H-containing O vacancy near the interface of Al2O3 on an Ga-terminated GaAs(001) surface, 0.1 Å into the amorphous Al2O3 from interface 1, the upper cation-terminated (001) face of GaAs against Al2O3
functional: r²SCAN
remark: one site in one model; one charge is only metastable; the same calculation in HSE06 missed its lab check
Fermi level position above the GaAs VBM where the stable charge state changes between +1 and 0: 1.27 eV
Fermi level position above the GaAs VBM where the stable charge state changes between +1 and -1: 0.90 eV